DFT results

- BaSrGe (space group Pnma), holes: r²SCAN + SOC (remark: The undoped crystal's own electrons and holes change the coefficient by 10 μV/K or more up to 10¹⁸ per cm³ at 300 K, up to 10¹⁹ at 600 K and up to 10²⁰ at 900 K, and the second set's often at heavier doping and lower temperature too. Those values, of which some even have their sign reversed, hang on the gap, and on giving electrons and holes the same relaxation time. r2SCAN usually makes a gap too narrow. HSE06 gives these bands a gap of 0.36 eV) thermopower at 300 K for a doping level of 1e+21 cm⁻³ 37 μV K⁻¹
- Cu2CaF8 (space group I422), p-type transport: HSE06 + SOC (remark: The holes are so heavy that they may hop rather than move in bands, which the calculation assumes) thermopower at 300 K for a doping level of 1e+21 cm⁻³ 180 μV K⁻¹